Computed values

When Tl2CeBr6 in R-3, No. 148 is calculated with r2SCAN+rVV10, the d_NN(Ce–Br) is 2.78 Å and the d_NN(Tl–Br) is 3.31 Å.
We ran DFT-r2SCAN on Hf2RuGe2 in P4/mbm, No. 127 and found that its d_NN(Ru–Ge) is 2.49 Å and its d_NN(Hf–Ge) is 2.69 Å.
When HgAl2Br8 in C2/m, No. 12 is calculated with r2SCAN+rVV10, the d_NN(Al–Br) is 2.26 Å and the d_NN(Hg–Br) is 2.79 Å.
When K3NdSi2O7 in P63/mcm, No. 193 is calculated with DFT-r2SCAN, the d_NN(Si–O) is 1.62 Å, the d_NN(Nd–O) is 2.34 Å and the d_NN(K–O) is 2.77 Å.
We ran r2SCAN+U on Sr2Mn(OH)6 in P21/c, No. 14 and found that its d_NN(O–H) is 0.97 Å, its d_NN(Mn–O) is 2.12 Å and its d_NN(Sr–O) is 2.52 Å.
We ran DFT-r2SCAN on K2NaDyF6 in I4/m, No. 87 and found that its d_NN(Dy–F) is 2.16 Å, its d_NN(Na–F) is 2.26 Å and its d_NN(K–F) is 2.73 Å.
We ran DFT-r2SCAN on TiNbV in P4/nmm, No. 129 and found that its d_NN(V–V) is 2.63 Å, its d_NN(Nb–Nb) is 2.78 Å and its d_NN(Ti–V) is 2.80 Å.
We ran r2SCAN+rVV10 on SrPdBi in I41md and found that its d_NN(Pd–Bi) is 2.68 Å and its d_NN(Sr–Pd) is 3.47 Å.
When Ba4AgGe3 in Pmm2, No. 25 is calculated with DFT-r2SCAN, the d_NN(Ag–Ge) is 2.66 Å, the d_NN(Ge–Ge) is 2.74 Å, the d_NN(Ba–Ag) is 3.42 Å and the d_NN(Ba–Ge) is 3.43 Å.
When Y4SnAsTe2 in P2/m, No. 10 is calculated with r2SCAN+rVV10, the d_NN(Y–As) is 2.92 Å, the d_NN(Y–Sn) is 2.98 Å and the d_NN(Y–Te) is 3.10 Å.
When Rb2KCrI6 in R-3 is calculated with r2SCAN+U+rVV10, the d_NN(Cr–I) is 2.76 Å, the d_NN(K–I) is 3.37 Å and the d_NN(Rb–I) is 3.65 Å.
When KGdNb6Cl18 in R3, No. 146 is calculated with r2SCAN+rVV10, the d_NN(Nb–Cl) is 2.44 Å, the d_NN(Gd–Cl) is 2.65 Å and the d_NN(K–Cl) is 3.40 Å.
When Rb3TaPo2S2 in Fmm2 is calculated with r2SCAN+rVV10, the d_NN(Ta–S) is 2.24 Å, the d_NN(Ta–Po) is 2.74 Å and the d_NN(Rb–S) is 3.31 Å.
When La2CrNi3As4 in P-4m2, No. 115 is calculated with DFT-r2SCAN, the d_NN(Ni–As) is 2.39 Å, the d_NN(Cr–As) is 2.53 Å and the d_NN(La–As) is 3.17 Å.
When CsMnSbSe3 in Cmc21, No. 36 is calculated with r2SCAN+rVV10, the d_NN(Mn–Se) is 2.50 Å, the d_NN(Sb–Se) is 2.68 Å and the d_NN(Cs–Se) is 3.62 Å.
We ran DFT-r2SCAN on Ca2NiIr3 in R-3m, No. 166 and found that its d_NN(Ni–Ir) is 2.60 Å and its d_NN(Ca–Ir) is 3.06 Å.